At the PBEsol on HSE06 geometries level, the F_{O}-Ca_{Ga} associate in beta-Ga2O3 (charge +1, spin 1/2, on the O site with 3 Ga at a mean 1.91 Å and the Ga site with 6 O at a mean 2.00 Å, about C1 symmetry, nucleus: Ca with 5 O at 2.13 to 2.31 Å and 1 F at 2.24 Å, part of the defect, 2.31 Å from the atom with the most spin) shows an eQV_zz/h for ⁴³Ca of 3.88 MHz and a spin-up minus spin-down electron count in the atom's Voronoi cell of -0.003 electrons. At the DD-PBE0 on HSE06 geometries level, the F_{O}-Ca_{Al} associate in alpha-Al2O3 (R-3c) (charge -1, spin 1/2, about C1 symmetry, nucleus: Ca with 5 O at 2.08 to 2.36 Å and 1 F at 2.09 Å, part of the defect, 3.23 Å from the atom with the most spin) (remark: this charge is never the stable one) shows an eQV_zz/h for ⁴³Ca of -5.55 MHz and a spin-up minus spin-down electron count in the atom's Voronoi cell of 0.117 electrons. According to r2SCAN on HSE06 geometries, the Si_{Y}-Ca_{Y} associate in cubic Y2O3 (Ia-3) (charge -1, spin 1/2, on the Y site with 6 O at a mean 2.28 Å and the Y site with 6 O at a mean 2.28 Å, about C1 symmetry, nucleus: Ca with 6 O at 2.27 to 2.71 Å, part of the defect, 6.62 Å from the atom with the most spin) (remark: this charge is never the stable one) has an eQV_zz/h for ⁴³Ca of 3.96 MHz and a spin-up minus spin-down electron count in the atom's Voronoi cell of 0.000 electrons. At the DD-PBE0 on HSE06 geometries level, Ca on Ga's site next to Fe on Ga's site in wurtzite GaN (P63mc) (charge 0, spin 2, about Cs symmetry, nucleus: Ca with 4 N at 2.21 to 2.28 Å, part of the defect, 3.15 Å from the atom with the most spin) shows an eQV_zz/h for ⁴³Ca of -1.74 MHz and a spin-up minus spin-down electron count in the atom's Voronoi cell of -0.002 electrons. At the PBEsol on HSE06 geometries level, the Zn_{Al}-Ca_{Al} associate in AlN (charge 0, spin 1, about C1 symmetry, nucleus: Ca with 5 N at 2.17 to 2.82 Å, part of the defect, 2.23 Å from the atom with the most spin) shows an eQV_zz/h for ⁴³Ca of -2.67 MHz and a spin-up minus spin-down electron count in the atom's Voronoi cell of 0.072 electrons.